1. InGaZnO$_4$ in a low-density amorphous state at 4.75 g/cm³, Zn atom (bonded to 4 O; 3.60 Å from the defect) at an O vacancy (charge +2; the missing O was bonded to 3 In and 1 Ga; nearest metals In at 2.0 Å, Ga at 2.2 Å, In at 2.4 Å, In at 2.8 Å and Zn at 3.5 Å): DFT-r2SCAN (remark: such values missed their lab check; a learned potential made the glass; the sign means little, as η is near 1) ⁶⁷Zn quadrupole coupling C_Q (eQV_zz/h) -25.3 MHz, quadrupolar asymmetry 0.96